A two-dimensional (2D) nanosheet of monoclinic WSSe (Cm, No. 8) (3-layer slab) was studied in r2SCAN+D3(BJ) (remark: doubtful), where its ionization energy equals 5.08 eV.